DFT results

At the HSE06 level, a C dopant on an O site (C_O) in tetragonal Ag2BaO2 (space group I41/amd) (remark: further charges may be stable) shows an acceptor ionization energy (0/1−) of 2.29 eV, a (0/1−) acceptor level below the conduction band of 0.77 eV, a (1−/2−) double acceptor level above the valence band of 2.78 eV and a (1−/2−) double acceptor level below the conduction band of 0.28 eV.

According to DD-RSH-CAM, a Ta dopant on a C site (Ta_C) in orthorhombic CN4Si2 (space group Aea2) (remark: further charges may be stable) has a (1+/0) donor level above the valence band of 4.23 eV, a donor ionization energy (1+/0) of 3.23 eV, an acceptor ionization energy (0/1−) of 4.28 eV, a (0/1−) acceptor level below the conduction band of 3.18 eV, a (1−/3−) transition level above the valence band of 5.32 eV and a (1−/3−) transition level below the conduction band of 2.14 eV.